First-principles data

crystal, symmetry, system, method, remark, result
La2Rh3Ge (lanthanum rhodium germanide), "P6_3/mmc, No. 194", -, HSEsol, -, mean density of states in a window of roughly ±0.4 eV centred on E_F 0.501 states/eV per atom
SnBiSe3, R-3, -, PET-OMAD-S+D3(BJ) (machine-learned potential), -, enthalpy of formation -0.30 eV per atom
triclinic CuWO4, P-1, "Ca substituting for W, 1 in 4", PBEsol+DMFT, not the ground state, largest long-lived d-shell local moment in the paramagnetic state 0.736 μ_B; largest instantaneous d-shell magnetic moment 0.942 μ_B
NaCaClBr2(100) slab, "Cmcm, No. 63", 8.2 Å film, HSEsol, -, theoretical VBM–CBM gap 4.66 eV
intermetallic RuCo4Ni3(110) slab, "Pmm2, No. 25", 8.1 Å film, DFT (PBEsol), -, average nearest-neighbor distance ⟨d_NN⟩ 2.414 Å; film thickness t from the outermost nuclear positions 6.116 Å; min. internuclear distance 2.380 Å
ordered Sc2In0.5Ga0.5N(11-20) slab, "P-6m2, No. 187", 4.8 Å film, HISS, -, mean density of states in a window of roughly ±0.2 eV centred on E_F 0.384 states/eV per atom
α′-Ga2S3, "Cc, No. 9", "manganese dopant on a gallium site (MnGa) (site 1 of 2), 1 in 24", GAM, doubtful: it includes the strain energy of another functional's geometry, ΔE_sub 0.86 eV
SrCoAsO6(11-20) slab, "P312, No. 149", 4.9 Å film, DFT (PBEsol), -, ionization potential (IP) 6.87 eV
4H(b)-TaSe2, -, "vanadium dopant on a tantalum site (site 2 of 2), 6.25% V", r2SCAN+D3(BJ), -, unit cell dimension a 3.464 Å; lattice parameter c 25.25 Å; average bond length at the dopant site (6 nearest neighbors) 2.565 Å; per-atom volume change ΔV/V_0 -0.033 %
intermetallic Ru2Pt5AgAl7, "Cm, No. 8", "germanium dopant on an aluminum site (GeAl) (site 4 of 7), 1 in 21", DFT (PBEsol), "doubtful: the cells may differ in a second way, such as a distortion that only some of them made, so their differences needn't come from the stated change", mean density of states in a window of roughly ±0.4 eV centred on E_F 0.600 states/eV per atom
ordered Cu2ZnSnSe0.5S1.5Te2, "Cm, No. 8", -, DFT (r2SCAN), -, volume per atom 24.5 Å³ per atom
MoAl4, Cm, "Bi incorporated on the Al sublattice (site 4 of 7), 1 in every 24 substituted", DFT (PBEsol), -, ΔE_sub 1.16 eV
Ta4TiC5 (tantalum titanium carbide), "R-3m, No. 166", "vanadium dopant on a tantalum site (site 2 of 2), 1 in 16", PET-OMAD-S (machine-learned potential), -, ΔE_sub 0.54 eV
TiTa5Al2C4 (titanium tantalum aluminum carbide), "P-3m1, No. 164", "zirconium dopant on a tantalum site (ZrTa) (site 2 of 3), 1 in 20", r2SCAN-L, -, mean density of states in a window of roughly ±0.4 eV centred on E_F 0.277 states/eV per atom
MoCrC (molybdenum chromium carbide), "P3m1, No. 156", "neutral chromium antisite on the molybdenum site (CrMo), 27-atom cell", hybrid DFT (HSE06), -, mean density of states in a window of roughly ±0.4 eV centred on E_F 0.501 states/eV per atom
intermetallic Sc2ZnAl3(10-10) slab, "P6_3/mmc, No. 194", 13.8 Å film, DFT (r2SCAN), -, surface energy σ 1.43 J m⁻²